Computed values

HSE06 on r²SCAN+rVV10 geometries predicts that B1-phase Al₀.₇₅Sc₀.₂₅N with Gd occupying 16.7% of cation sites (unstressed, disorder represented by a single Al₂₈Sc₁₂Gd₈N₄₈ quasirandom cell) (remark: the same calculation in r2SCAN+rVV10 missed its lab check) has a ΔE relative to wurtzite of 210.0 meV per formula unit. DFT-LDA predicts that layered hexagonal phase of GaN containing magnesium at 12.5% and zirconium at 12.5% of the cation sites, constrained to stay flat (unstressed, disorder represented by a single Ga₃₆Mg₆Zr₆N₄₈ quasirandom cell) (remark: not checked against measurements) has a ΔE relative to wurtzite of 262.6 meV per formula unit.